Computed values

Within r2SCAN+rVV10, the (001) surface of MnP-type NiSi [Pnma] (5.6 Å film) is found to have a near-Fermi-level density of states (DOS, window half-width ≈ 0.2 eV) of 0.630 states/eV per atom.

Within r²SCAN, the (0001) facet of hexagonal elemental tin (Sn) [P6_3/mmc, hexagonal] (hydrogen-terminated film, 3.8 Å thick) is found to have an electron affinity of 4.1 eV.